Calculated properties

compound, space group, method, mean Bader basin volume (Ag) [Å³], mean Bader basin volume (Cd) [Å³], mean Bader basin volume (Sn) [Å³], mean Bader basin volume (Br) [Å³]
SnCdAg2Br6, "R3, #146", r²SCAN+rVV10, 20.1, 17.2, 23.3, 34.2